Relaxed structures from a DFT study of Ru at the Σ17 (410)[001] symmetric tilt grain boundary in fcc Cu

They can include metastable forms and reference structures, such as a clean host or a free molecule. Learned potentials proposed many of the starting structures, and made any amorphous part.

A slab (Cu161Ru, net moment 1.7 μB), relaxed in r2SCAN with the first 27 atoms held:
162
Lattice="5.3635 -7.3714 0 5.3635 7.3714 0 0 0 35.94" pbc="T T F"
Cu 3.577 -2.036 16.774
Cu 7.152 -2.036 16.774
Cu 5.364 5.335 16.774
Cu 1.789 -0.191 17.088
Cu 5.364 -0.191 17.088
Cu 8.94 -0.191 17.088
Cu 5.364 -5.777 17.466
Cu 3.577 1.594 17.466
Cu 7.152 1.594 17.466
Cu 3.577 -4.198 18.611
Cu 7.152 -4.198 18.611
Cu 1.789 -2.352 18.621
Cu 5.364 -2.352 18.621
Cu 8.94 -2.352 18.621
Cu 3.577 -0.542 18.62
Cu 7.152 -0.542 18.62
Cu 5.364 3.173 18.611
Cu 5.364 6.829 18.62
Cu 5.364 -5.769 19.77
Cu 3.577 1.602 19.77
Cu 7.152 1.602 19.77
Cu 1.789 -0.186 20.148
Cu 5.364 -0.186 20.148
Cu 8.94 -0.186 20.148
Cu 3.577 -2.028 20.471
Cu 7.152 -2.028 20.471
Cu 5.364 5.343 20.471
Cu 5.373 -6.603 6.469
Cu 3.592 0.703 6.467
Cu 7.153 0.702 6.467
Cu 1.841 2.401 6.836
Cu 8.904 2.399 6.836
Cu 5.373 2.402 6.854
Ru 5.371 -3.222 7.156
Cu 3.594 4.134 7.243
Cu 7.153 4.132 7.244
Cu 3.545 -1.5 7.605
Cu 7.198 -1.501 7.607
Cu 5.374 5.87 7.612
Cu 1.786 0.205 8.038
Cu 5.372 0.171 8.026
Cu 8.958 0.203 8.037
Cu 5.373 -5.382 8.541
Cu 3.596 1.974 8.529
Cu 7.149 1.972 8.529
Cu 7.172 -3.643 8.949
Cu 5.373 3.731 8.939
Cu 3.574 -3.645 8.951
Cu 1.789 -1.916 9.366
Cu 5.373 -1.923 9.367
Cu 8.96 -1.914 9.366
Cu 3.585 -0.195 9.805
Cu 7.161 -0.196 9.805
Cu 5.374 7.182 9.81
Cu 5.372 1.531 10.246
Cu 1.803 1.535 10.25
Cu 8.944 1.535 10.25
Cu 5.375 -4.098 10.681
Cu 3.59 3.271 10.68
Cu 7.156 3.271 10.679
Cu 3.582 -2.367 11.112
Cu 7.167 -2.368 11.112
Cu 5.373 5.001 11.112
Cu 1.796 -0.636 11.543
Cu 5.372 -0.637 11.543
Cu 8.949 -0.635 11.543
Cu 5.372 -6.265 11.989
Cu 3.584 1.102 11.991
Cu 7.158 1.103 11.99
Cu 3.582 -4.537 12.42
Cu 7.16 -4.537 12.421
Cu 5.371 2.83 12.426
Cu 5.37 -2.81 12.841
Cu 3.584 4.561 12.843
Cu 7.156 4.561 12.843
Cu 3.58 -1.08 13.274
Cu 7.157 -1.079 13.274
Cu 5.369 6.294 13.273
Cu 1.792 0.663 13.716
Cu 5.368 0.663 13.718
Cu 8.943 0.664 13.715
Cu 5.367 -4.958 14.171
Cu 3.578 2.413 14.173
Cu 7.157 2.413 14.173
Cu 3.578 -3.24 14.591
Cu 7.155 -3.24 14.591
Cu 5.366 4.132 14.591
Cu 1.79 -1.538 15.008
Cu 5.367 -1.539 15.006
Cu 8.942 -1.538 15.009
Cu 5.366 -7.164 15.417
Cu 3.578 0.207 15.417
Cu 7.153 0.207 15.417
Cu 1.789 2.018 15.88
Cu 5.366 2.019 15.879
Cu 8.942 2.018 15.88
Cu 5.365 -3.648 16.42
Cu 3.577 3.723 16.421
Cu 7.153 3.723 16.421
Cu 5.365 -3.642 20.821
Cu 3.577 3.729 20.82
Cu 7.152 3.73 20.82
Cu 1.789 2.025 21.355
Cu 5.365 2.025 21.356
Cu 8.941 2.025 21.355
Cu 5.365 -7.159 21.819
Cu 3.577 0.213 21.819
Cu 7.152 0.213 21.819
Cu 1.789 -1.532 22.236
Cu 5.365 -1.532 22.236
Cu 8.94 -1.532 22.235
Cu 3.577 -3.234 22.648
Cu 7.152 -3.234 22.648
Cu 5.365 4.138 22.648
Cu 5.365 -4.951 23.063
Cu 3.577 2.421 23.063
Cu 7.153 2.421 23.063
Cu 1.791 0.673 23.514
Cu 5.367 0.673 23.514
Cu 8.942 0.673 23.514
Cu 3.58 -1.072 23.967
Cu 7.155 -1.072 23.967
Cu 5.367 6.299 23.967
Cu 5.369 -2.805 24.403
Cu 3.581 4.567 24.403
Cu 7.157 4.567 24.403
Cu 3.582 -4.525 24.816
Cu 7.157 -4.525 24.815
Cu 5.37 2.846 24.815
Cu 5.37 -6.253 25.243
Cu 3.582 1.118 25.242
Cu 7.158 1.118 25.242
Cu 1.794 -0.625 25.691
Cu 5.37 -0.625 25.691
Cu 8.946 -0.625 25.691
Cu 3.583 -2.361 26.14
Cu 7.158 -2.361 26.14
Cu 5.371 5.011 26.14
Cu 5.371 -4.079 26.573
Cu 3.583 3.292 26.572
Cu 7.158 3.292 26.572
Cu 1.794 1.574 26.98
Cu 5.37 1.574 26.98
Cu 8.945 1.574 26.98
Cu 3.582 -0.178 27.396
Cu 7.158 -0.178 27.396
Cu 5.37 7.194 27.397
Cu 1.794 -1.97 27.903
Cu 5.37 -1.97 27.902
Cu 8.945 -1.97 27.903
Cu 3.582 -3.679 28.322
Cu 7.158 -3.679 28.322
Cu 5.37 3.693 28.322
Cu 5.37 -5.403 28.678
Cu 3.582 1.968 28.678
Cu 7.157 1.968 28.678
Cu 1.795 0.255 29.067
Cu 5.37 0.254 29.067
Cu 8.946 0.255 29.067
Cu 3.582 -1.432 29.455
Cu 7.158 -1.432 29.455
Cu 5.37 5.94 29.455

A slab (Cu161Ru), relaxed in r2SCAN with the first 27 atoms held:
162
Lattice="5.3635 -7.3714 0 5.3635 7.3714 0 0 0 35.94" pbc="T T F"
Cu 3.577 -2.036 16.774
Cu 7.152 -2.036 16.774
Cu 5.364 5.335 16.774
Cu 1.789 -0.191 17.088
Cu 5.364 -0.191 17.088
Cu 8.94 -0.191 17.088
Cu 5.364 -5.777 17.466
Cu 3.577 1.594 17.466
Cu 7.152 1.594 17.466
Cu 3.577 -4.198 18.611
Cu 7.152 -4.198 18.611
Cu 1.789 -2.352 18.621
Cu 5.364 -2.352 18.621
Cu 8.94 -2.352 18.621
Cu 3.577 -0.542 18.62
Cu 7.152 -0.542 18.62
Cu 5.364 3.173 18.611
Cu 5.364 6.829 18.62
Cu 5.364 -5.769 19.77
Cu 3.577 1.602 19.77
Cu 7.152 1.602 19.77
Cu 1.789 -0.186 20.148
Cu 5.364 -0.186 20.148
Cu 8.94 -0.186 20.148
Cu 3.577 -2.028 20.471
Cu 7.152 -2.028 20.471
Cu 5.364 5.343 20.471
Cu 5.374 -6.65 6.473
Cu 3.586 0.721 6.474
Cu 7.162 0.721 6.474
Cu 1.798 2.408 6.862
Cu 5.374 2.408 6.862
Cu 8.95 2.409 6.861
Cu 5.373 -3.243 7.256
Cu 3.586 4.128 7.257
Cu 7.161 4.128 7.256
Cu 3.586 -1.518 7.618
Cu 7.162 -1.518 7.618
Cu 5.374 5.854 7.618
Cu 1.798 0.189 8.033
Cu 5.374 0.188 8.033
Cu 8.949 0.189 8.033
Cu 5.373 -5.395 8.531
Cu 3.586 1.976 8.531
Cu 7.161 1.976 8.531
Cu 3.586 -3.641 8.948
Cu 7.162 -3.641 8.948
Cu 5.374 3.73 8.948
Cu 1.799 -1.916 9.367
Cu 5.375 -1.916 9.367
Cu 8.951 -1.916 9.367
Cu 3.586 -0.196 9.806
Cu 7.162 -0.196 9.806
Cu 5.374 7.176 9.805
Cu 1.798 1.533 10.245
Cu 5.374 1.533 10.245
Cu 8.949 1.533 10.245
Cu 5.374 -4.102 10.679
Cu 3.586 3.27 10.679
Cu 7.162 3.27 10.679
Cu 3.586 -2.369 11.11
Cu 7.161 -2.369 11.11
Cu 5.374 5.002 11.111
Cu 1.796 -0.636 11.544
Cu 5.372 -0.636 11.543
Cu 8.948 -0.636 11.544
Cu 5.371 -6.27 11.989
Cu 3.583 1.101 11.99
Cu 7.159 1.101 11.99
Cu 3.583 -4.539 12.421
Cu 7.158 -4.539 12.421
Cu 5.37 2.832 12.421
Cu 5.369 -2.812 12.843
Cu 3.581 4.559 12.842
Cu 7.157 4.559 12.842
Cu 3.581 -1.081 13.273
Cu 7.156 -1.081 13.273
Cu 5.368 6.291 13.274
Cu 1.791 0.662 13.715
Cu 5.368 0.663 13.715
Cu 8.944 0.662 13.715
Cu 5.367 -4.961 14.172
Cu 3.579 2.411 14.171
Cu 7.155 2.411 14.171
Cu 3.579 -3.24 14.591
Cu 7.154 -3.241 14.591
Cu 5.366 4.131 14.59
Cu 1.791 -1.538 15.007
Cu 5.366 -1.537 15.007
Cu 8.942 -1.538 15.007
Cu 5.366 -7.165 15.418
Cu 3.578 0.207 15.416
Cu 7.154 0.207 15.417
Cu 1.79 2.017 15.878
Cu 5.365 2.018 15.878
Cu 8.941 2.017 15.878
Cu 5.365 -3.649 16.419
Cu 3.577 3.722 16.418
Cu 7.152 3.723 16.418
Cu 5.364 -3.642 20.823
Cu 3.574 3.73 20.821
Cu 7.154 3.73 20.82
Cu 1.79 2.026 21.354
Cu 5.366 2.026 21.355
Cu 8.94 2.026 21.354
Cu 5.366 -7.155 21.82
Cu 3.578 0.213 21.82
Cu 7.152 0.213 21.821
Cu 1.79 -1.53 22.234
Cu 5.365 -1.531 22.237
Cu 8.941 -1.529 22.234
Cu 7.153 -3.231 22.649
Cu 5.366 4.136 22.643
Cu 3.577 -3.231 22.65
Cu 5.367 -4.948 23.066
Cu 3.578 2.423 23.062
Cu 7.155 2.423 23.064
Cu 1.794 0.675 23.514
Cu 5.367 0.674 23.516
Cu 8.942 0.676 23.512
Cu 3.58 -1.071 23.971
Cu 7.157 -1.071 23.969
Cu 5.368 6.298 23.963
Cu 5.371 -2.802 24.406
Cu 3.588 4.568 24.4
Cu 7.15 4.569 24.4
Cu 3.581 -4.525 24.813
Cu 7.162 -4.526 24.813
Cu 5.369 2.844 24.817
Cu 5.37 -6.257 25.239
Cu 3.585 1.119 25.242
Cu 7.155 1.119 25.243
Cu 1.788 -0.619 25.689
Cu 5.371 -0.621 25.699
Cu 8.95 -0.618 25.689
Cu 3.558 -2.366 26.134
Cu 7.183 -2.364 26.133
Cu 5.369 5.016 26.144
Cu 5.37 -4.094 26.556
Cu 3.591 3.288 26.573
Cu 7.149 3.287 26.573
Cu 1.793 1.579 26.982
Cu 5.369 1.572 26.997
Cu 8.945 1.577 26.982
Cu 3.562 -0.167 27.407
Cu 7.174 -0.167 27.407
Cu 5.37 7.207 27.407
Cu 1.783 -1.96 27.906
Ru 5.37 -1.974 27.935
Cu 8.956 -1.956 27.905
Cu 3.551 -3.693 28.339
Cu 7.189 -3.688 28.337
Cu 5.37 3.696 28.331
Cu 5.371 -5.364 28.688
Cu 3.592 1.966 28.69
Cu 7.146 1.965 28.691
Cu 1.783 0.277 29.076
Cu 5.368 0.26 29.105
Cu 8.957 0.279 29.078
Cu 3.537 -1.445 29.505
Cu 7.204 -1.439 29.506
Cu 5.37 5.953 29.468
